compound & space group & system & method & remark & result \\
\hline
amorphous SiO$_2$ surface carrying 4.1 × 10¹⁴ OH/cm² & - & band of the Hf-Cl stretch of Cl bonded to Hf (mixed with the torsion of OH bonded to Si; 2 modes per cell) at the reacting site after the step O-H* + HfCl4 → O-HfCl3* + HCl, 1.5 nm² cell & r2SCAN+rVV10 & such values missed their lab check in r2SCAN+rVV10; one small patch, and a learned potential made the glass; the product may have lower forms; less sure, as it couples to atoms that were held & intensity-weighted centroid of the harmonic frequencies 393 cm-1; ν̃_harm with H replaced by ²H 356 cm-1 \\
cubic ordered In$_{0.25}$Al$_{0.75}$P & P-43m & Re$_{\mathrm{Al}}$, an ordered alloy & DFT-r2SCAN & - & shortest Re–P separation, defect charge +2 2.32 Å; Re displacement from the ideal lattice site, charge state +2 0.01 Å; shortest Re–P separation, defect charge +1 2.32 Å; Re displacement from the ideal lattice site, charge state +1 0.01 Å; shortest Re–P separation, defect charge 0 2.32 Å; Re displacement from the ideal lattice site, charge state 0 0.01 Å \\
single Cu atom adsorbed at a close-packed step of Ni(100) & - & - & r2SCAN+rVV10 & - & energy at the lower step edge relative to the terrace -0.359 eV \\
WF(OH)$_5$²⁻ ion in water solution & - & octahedral, triplet & B3LYP-D4/C-PCM with no outer waters & - & tungsten–fluorine bond length 2.046 Å; shortest W–O(hydroxide) distance 1.999 Å; longest W–OH bond 2.105 Å \\
amorphous In-Ga-Zn oxide (In:Ga:Zn = 2:1:3) & - & H atom (of a hydroxyl; nearest O at 0.977 and 1.97 Å; its O has Zn at 2.01 Å (which has 4 O), In at 2.24 Å (4 O)) at interstitial H (charge -1; as a hydroxyl; nearest metals Zn at 2.5 Å, In at 2.7 Å, Zn at 2.7 Å, Zn at 2.8 Å and In at 3.1 Å) & LAK on r2SCAN geometries & such values missed their lab check, which had only other elements; a learned potential made the glass; metals trap two of the electrons, and in HSE06 such forms are almost never as stable as charge +1; includes a lasting rearrangement of the glass & ²H quadrupole coupling constant C_Q 0.260 MHz; EFG asymmetry parameter η 0.02 \\
Ti-O bond breaking by aqueous HF/H$_3$O⁺ etchant in the Ti(OSiH$_3$)$_2$(OH)-OSiH$_3$ cluster model of Ti silicate & - & 3 further explicit waters, etchant at 1 mol/L, its parts already together, a path on which the metal first binds the new group & PBE0-D3(BJ)/SMD//B3LYP-D4 & this method missed its lab check; the metal has fewer neighbors than in many solids, so may react far more easily than its film; the metal may hold too few waters; ωB97M-V's barriers on metals are below measured ones; forms with a further bridge, which can be much lower, were left out & largest free energy barrier at 25 °C measured from the reactants or any preceding minimum 30.4 kJ/mol; log10 of the pseudo-first-order Eyring rate constant per bond in s⁻¹ at 25 °C and 1 mol/L preassociated etchant 7.5 \\
amorphous In-Ga-Zn oxide (In:Ga:Zn = 1:1:2) & - & O atom (neighbours Ga at 1.93 Å (which has 4 O), Zn at 1.99 Å (3 O), Zn at 2.01 Å (4 O), Zn at 2.03 Å (4 O); 2.59 Å from the defect) at an O vacancy holding one H (charge -1; as H on metal; the missing O was bonded to 2 In and 2 Zn; nearest metals Zn at 1.9 Å, In at 2.1 Å, Zn at 2.7 Å, In at 3.0 Å and Ga at 3.2 Å) & DFT-r2SCAN & not checked against measurements; a learned potential made the glass; metals trap two of the electrons, and in HSE06 such forms are almost never as stable as charge +1; without the cell's charged background, about 0.2 eV higher per unit of positive charge; with the core hole its sign may differ & O 1s binding energy shift in the initial-state approximation, relative to the O mean in the pristine film 0.88 eV; O 1s binding energy shift without final-state effects, relative to the same atom in the absence of the defect 0.42 eV \\
Mo diffusion along the (20-21)[1-210] symmetric tilt grain boundary in hcp Ru & - & - & RPBE & the same calculation in r2SCAN missed its lab check & vacancy-mediated migration barrier of substitutional Mo on Ru sites along [1-210], as an Mo–vacancy pair 1.21 eV; vacancy-mediated migration barrier of substitutional Mo on Ru sites along [10-1-4], as an Mo–vacancy pair 2.40 eV \\